First-principles data

| compound | space group | theory | remark | ΔH_mix relative to TaMoS₄ (P-6m2) and MoWS₄ (P-6m2) [meV/atom] |
|---|---|---|---|---|
| TaMo₂WS₈ | No. 44 | LDA | doubtful: it includes the strain energy of another functional's geometry | -1.675 |